Simulation summary

r²SCAN gives Bi6VO12 (R-3, No. 148) a C15 of -7.6 GPa.
r²SCAN gives LiZnPS4 (I-4, No. 82) a C11 of 53.0 GPa, a C12 of 16.1 GPa, a C13 of 29.7 GPa, a C33 of 48.1 GPa, a C44 of 25.2 GPa and a C66 of 16.6 GPa.